Simulation summary

OH-terminated amorphous HfO2 (6.7 OH nm⁻²), SiH3Cl adsorbed, in-plane cell area 1.19 nm² by transition-state theory on ωB97M-V//r2SCAN+rVV10 (remark: not checked against measurements; one patch of a glass that a learned potential made) → Arrhenius desorption activation energy of the intact molecule at 250 °C 0.53 eV, log10[k_des,mol (s⁻¹)] at 150 °C 10.9, log10[k_des,mol (s⁻¹)] at 250 °C 12.1, log10[k_des,mol (s⁻¹)] at 350 °C 12.9
bare TiN(100) slab, reaction Mo(CO)6 → Mo(CO)5* + CO* at a full inhibitor layer of 2,2,6,6-tetramethyl-3,5-heptanedione (enol) (bound by Hthd → C11H19O2* + ½ H2; 1.7 per nm²), in-plane cell area 1.78 nm² by rev-vdW-DF2//r2SCAN+rVV10 (remark: not checked against measurements; an unconfirmed saddle; its electronic state is in doubt) → activation barrier from the adsorbed state 1.04 eV